HSE06 on r²SCAN geometries predicts that an O atom (bonded to 2 Ga and 1 Zn at 1.84 to 2.06 Å) in amorphous InGaZnO4 with a low mass density of 5.24 g cm⁻³ (melt-quench model no. 8, without defects) (remark: such values missed their lab check; a learned potential made the glass) has a quadrupole coupling C_Q of ¹⁷O of 6.00 MHz.